First-principles data

An O atom (neighbours Ga at 1.81 Å (which has 3 O), Zn at 1.89 Å (4 O), Zn at 1.97 Å (5 O); 2.59 Å from the defect) at an O vacancy (charge +1; the missing O was bonded to 1 In, 1 Ga and 1 Zn; nearest metals Ga at 1.9 Å, In at 2.1 Å, Zn at 2.7 Å, Zn at 2.8 Å and Zn at 3.4 Å) in low-density non-crystalline InGaZnO$_{4}$ (mass density 5.53 g/cm³) was studied in HSE06 on r2SCAN geometries (remark: not checked against measurements; a learned potential made the glass; it may ionize in a larger cell; this form is never the stable one in HSE06), where its isotropic ¹⁷O hyperfine coupling equals -67.5 MHz, its principal ¹⁷O hyperfine value (smallest in size) equals -56.9 MHz, its principal ¹⁷O hyperfine value (middle in size) equals -57.5 MHz and its principal ¹⁷O hyperfine value (largest in size) equals -88.3 MHz.
An O atom (neighbours Ga at 1.91 Å (which has 5 O), Ga at 2.02 Å (6 O), Ga at 2.33 Å (5 O); H at 0.996 Å; 1.0 Å from the defect) at interstitial H (charge 0; as a hydroxyl; nearest metals Ga at 2.1 Å, Ga at 2.5 Å, Ga at 2.6 Å, Ga at 3.0 Å and Ga at 3.0 Å) in amorphous Ga2O3 was studied in r2SCAN (remark: not checked against measurements; a learned potential made the glass; it may ionize in a larger cell; this form is never the stable one in HSE06), where its isotropic ¹⁷O hyperfine coupling equals -124 MHz, its principal ¹⁷O hyperfine value (smallest in size) equals -112 MHz, its principal ¹⁷O hyperfine value (middle in size) equals -112 MHz and its principal ¹⁷O hyperfine value (largest in size) equals -147 MHz.
An O atom (neighbours Ga at 1.81 Å (which has 3 O), Zn at 1.99 Å (5 O), Zn at 2.03 Å (3 O), Zn at 2.11 Å (4 O); 2.68 Å from the defect) at an O vacancy holding one H (charge 0; as H on metal; the missing O was bonded to 2 Ga and 1 Zn; nearest metals Zn at 1.6 Å, Ga at 1.8 Å, Zn at 3.0 Å, Ga at 3.0 Å and Zn at 3.4 Å) in amorphous GaZnO_x (Ga/Zn = 1/2) was studied in HSE06 on r2SCAN geometries (remark: not checked against measurements; a learned potential made the glass; this form is never the stable one in HSE06), where its isotropic ¹⁷O hyperfine coupling equals -33.8 MHz, its principal ¹⁷O hyperfine value (smallest in size) equals -19.3 MHz, its principal ¹⁷O hyperfine value (middle in size) equals -19.4 MHz and its principal ¹⁷O hyperfine value (largest in size) equals -62.8 MHz.
Within HSE06 on r2SCAN geometries, an O atom (neighbours Ga at 1.83 Å (which has 3 O), Ga at 1.87 Å (4 O), Zn at 1.99 Å (4 O); 2.79 Å from the defect) at an O vacancy (charge +1; the missing O was bonded to 3 Ga; nearest metals Ga at 1.7 Å, Ga at 1.7 Å, Zn at 3.1 Å, Ga at 3.3 Å and Zn at 3.3 Å) in non-crystalline In–Ga–Zn oxide with [In]:[Ga]:[Zn] = 1:3:2 (remark: not checked against measurements; a learned potential made the glass; this form is never the stable one in HSE06) is found to have an isotropic ¹⁷O hyperfine coupling of -29.5 MHz, a principal ¹⁷O hyperfine value (smallest in size) of -19.3 MHz, a principal ¹⁷O hyperfine value (middle in size) of -19.4 MHz and a principal ¹⁷O hyperfine value (largest in size) of -49.7 MHz.
An O atom (neighbours Ga at 1.88 Å (which has 3 O), Ga at 1.91 Å (4 O), Zn at 2.11 Å (4 O); 2.83 Å from the defect) at an O vacancy holding one H (charge 0; as H on metal; the missing O was bonded to 1 Ga and 3 Zn; nearest metals Zn at 2.0 Å, Zn at 2.0 Å, Ga at 2.0 Å, Zn at 2.1 Å and Zn at 3.6 Å) in amorphous GaZnO_x (Ga/Zn = 1/1) was studied in LAK on r2SCAN geometries (remark: not checked against measurements; a learned potential made the glass; this form is never the stable one in HSE06), where its isotropic ¹⁷O hyperfine coupling equals -101 MHz, its principal ¹⁷O hyperfine value (smallest in size) equals -84.0 MHz, its principal ¹⁷O hyperfine value (middle in size) equals -85.0 MHz and its principal ¹⁷O hyperfine value (largest in size) equals -134 MHz.
Within LAK on r2SCAN geometries, an O atom (neighbours Ga at 1.80 Å (which has 3 O), Zn at 1.93 Å (4 O), In at 2.18 Å (6 O); 4.39 Å from the defect) at an O vacancy holding one H (charge 0; as H on metal; the missing O was bonded to 1 In and 2 Ga; nearest metals Ga at 1.9 Å, In at 2.1 Å, Ga at 2.6 Å, Zn at 2.7 Å and In at 3.3 Å) in non-crystalline In–Ga–Zn oxide with [In]:[Ga]:[Zn] = 1:2:1 (remark: not checked against measurements; a learned potential made the glass; this form is never the stable one in HSE06) is found to have an isotropic ¹⁷O hyperfine coupling of -28.4 MHz, a principal ¹⁷O hyperfine value (smallest in size) of -19.8 MHz, a principal ¹⁷O hyperfine value (middle in size) of -20.5 MHz and a principal ¹⁷O hyperfine value (largest in size) of -45.0 MHz.
Within HSE06 on r2SCAN geometries, an O atom (neighbours Ga at 1.83 Å (which has 4 O), Ga at 1.90 Å (4 O), In at 2.16 Å (5 O); 2.46 Å from the defect) at an O vacancy (charge +1; the missing O was bonded to 1 In and 2 Ga; nearest metals Ga at 2.1 Å, In at 2.1 Å, Ga at 2.6 Å, Ga at 2.9 Å and Ga at 3.4 Å) in amorphous InGaO_x (In/Ga = 1/5) (remark: not checked against measurements; a learned potential made the glass; it may ionize in a larger cell; this form is never the stable one in HSE06) is found to have an isotropic ¹⁷O hyperfine coupling of -168 MHz, a principal ¹⁷O hyperfine value (smallest in size) of -158 MHz, a principal ¹⁷O hyperfine value (middle in size) of -160 MHz and a principal ¹⁷O hyperfine value (largest in size) of -187 MHz.
An O atom (neighbours Zn at 1.87 Å (which has 4 O), In at 2.12 Å (5 O), In at 2.15 Å (6 O), Zn at 2.23 Å (5 O); 2.39 Å from the defect) at interstitial H (charge 0; as H on metal; nearest metals Zn at 1.8 Å, Ga at 2.7 Å, Zn at 2.9 Å, In at 2.9 Å and In at 3.2 Å) in amorphous In-Ga-Zn oxide (In:Ga:Zn = 1:1:2) was studied in r2SCAN (remark: a learned potential made the glass; the structure isn't a minimum in HSE06; this form is never the stable one in HSE06), where its isotropic ¹⁷O hyperfine coupling equals -47.8 MHz, its principal ¹⁷O hyperfine value (smallest in size) equals -34.5 MHz, its principal ¹⁷O hyperfine value (middle in size) equals -34.7 MHz and its principal ¹⁷O hyperfine value (largest in size) equals -74.4 MHz.
An O atom (neighbours Zn at 1.94 Å (which has 3 O), Zn at 2.02 Å (4 O), Zn at 2.16 Å (5 O), In at 2.24 Å (6 O); 2.77 Å from the defect) at interstitial H (charge 0; as H on metal; nearest metals Zn at 1.7 Å, Zn at 1.7 Å, Zn at 2.6 Å, Zn at 2.8 Å and Zn at 3.1 Å) in non-crystalline In–Ga–Zn oxide with [In]:[Ga]:[Zn] = 2:1:3 was studied in HSE06 on r2SCAN geometries (remark: a learned potential made the glass; this form is never the stable one in HSE06), where its isotropic ¹⁷O hyperfine coupling equals -8.6 MHz, its principal ¹⁷O hyperfine value (smallest in size) equals 12.0 MHz, its principal ¹⁷O hyperfine value (middle in size) equals 12.6 MHz and its principal ¹⁷O hyperfine value (largest in size) equals -50.4 MHz.
Within LAK on r2SCAN geometries, an O atom (neighbours Ga at 1.81 Å (which has 3 O), Ga at 1.96 Å (5 O), In at 2.19 Å (5 O); 3.11 Å from the defect) at an O vacancy (charge +1; the missing O was bonded to 1 In and 2 Ga; nearest metals Ga at 1.8 Å, Ga at 1.9 Å, In at 2.3 Å, In at 3.5 Å and Ga at 3.6 Å) in amorphous In-Ga oxide (In:Ga = 1:1) (remark: not checked against measurements; a learned potential made the glass; this form is never the stable one in HSE06) is found to have an isotropic ¹⁷O hyperfine coupling of -38.9 MHz, a principal ¹⁷O hyperfine value (smallest in size) of -29.1 MHz, a principal ¹⁷O hyperfine value (middle in size) of -29.5 MHz and a principal ¹⁷O hyperfine value (largest in size) of -58.1 MHz.